First-principles data

r2SCAN meta-GGA predicts that the substitutional Co-Co pair on Cu sites in Cu (Fm-3m) (108-site supercell, 4.38 Å apart, on lattice sites 4.37 Å apart, sharing 2 host neighbours, parallel moments) (remark: not checked against measurements; a lower filling of the d orbitals may be missing) has an energy cost of switching to antiparallel (antiferromagnetic) alignment of the moments of 0.001 eV.

r2SCAN meta-GGA predicts that the substitutional Mn-Mn pair on Al sites in RuAl (Pm-3m) (CsCl type structure, 108-site supercell, 3.02 Å apart, on lattice sites 2.98 Å apart, sharing 4 host neighbours, parallel moments) (remark: not checked against measurements) has an energy cost of switching to antiparallel (antiferromagnetic) alignment of the moments of 0.009 eV.